First-principles data

Compound & Space group & Case & Method & Remark & Result & experiment \\
\hline
nitratine (sodium nitrate) & - & Cl replacing O, 4.17% Cl doping & GGA-PBEsol & - & net spin moment of the cell 1 μB; largest spin moment on one atom 0.286 μB & - \\
ordered In$_{0.2}$Ga$_{0.8}$As & I-4 & (100) facet, t$_{film}$ = 18.2 Å & HSE06 & - & electron affinity 3.89 eV & - \\
rock-salt magnesium oxide & - & (110) facet, t$_{film}$ = 9.0 Å & LDA & - & electron affinity 3.00 eV & MgO (Fm-3m): electron affinity = 1 eV \\
Ge$_5$SiP$_6$ & Cm & nanosheet, 1 layer thick & PBE0@PBE & - & calculated smallest direct gap 3.199 eV & - \\
ordered In$_{0.5}$Al$_{0.5}$N & I-42d & - & HSE06@PBE & - & calculated smallest direct gap 2.504 eV & In0.5Al0.5N (alloy, wurtzite, P63mc): optical gap = 2.56 eV (film, sputtered on sapphire, degenerate n-type 10^20-10^21 cm-3, Burstein-Moss shifted) \\
Al2NP & P3m1 & (11-20) surface, 3.5 Å film & GGA-PBEsol & - & ionization potential 5.76 eV & - \\
Ga6P5N & P31m & - & r²SCAN & - & volume 18.5 Å³ per atom & - \\
MgTiGeO$_5$ & Amm2 & Ag replacing Mg (site 2 of 2), 1 out of 6 & PBE0 & doubtful & calculated widest gap near the Fermi level 2.849 eV & - \\
ordered MoS$_{1.5}$Se$_{0.5}$ & P2/m & nanosheet, 2 ML & PBE+D3(BJ) & - & mean distance to the nearest neighbour 2.419 Å; height between the outermost atoms 9.424 Å; mean spacing of the layers 6.235 Å & - \\
B20 cobalt monogermanide & - & (001) facet, t$_{film}$ = 9.1 Å & GGA-PBEsol & - & surface energy 1.60 J/m² & - \\
WMoSe4 & C2/m & Bi substituting for Mo, 1 in 4 & HSE06 & - & largest spin moment on one atom 0.480 μB & - \\
Co (cobalt) & - & (0001)-cut slab, roughly 10 angstroms thick & GGA-PBE & - & net moment 1.65 μB per atom & - \\
SrPb & Cmcm & - & GGA-PBE & - & density of states within about 0.2 eV of the Fermi level 0.445 states/eV per atom; mean Fermi velocity 4.907 10⁵ m/s & - \\
PbSiN$_2$ & P3m1 & nanosheet, 2 ML & PET-OMat-S+D3(BJ) (machine-learned potential) & - & cleavage energy 0.48 J/m² & - \\
Ta$_2$CN & Pmma & - & LDA & - & density of states within about 0.4 eV of the Fermi level 0.425 states/eV per atom & - \\
InGa$_2$Al$_3$P$_6$ & Cm & neutral antisite In on the Ga sublattice (site 2 of 2), simulation box of 36 atoms & HSE06@PBE & - & calculated widest gap near the Fermi level 2.150 eV; calculated gap between filled and empty levels 2.150 eV & - \\